| Formula | Symmetry | System | Theory | Work function [eV] |
|---|---|---|---|---|
| rhombohedral Ir4Rh | R-3m | (10-11) face, 9.3 Å film | r2SCAN+SOC | 5.3 |
| tetragonal Y2ScCu3 | P4/mmm | (101) face, 12.7 Å film | SOGGA | 3.3 |